Computed values

[WC] CoFePb in P6_3/mmc: theoretical band gap = 0.0 eV
[GFN1-xTB (tight binding)] AgPd8 in I4/mmm, under biaxial strain of +1.2% in the (001) plane: volume = 16 Å³/atom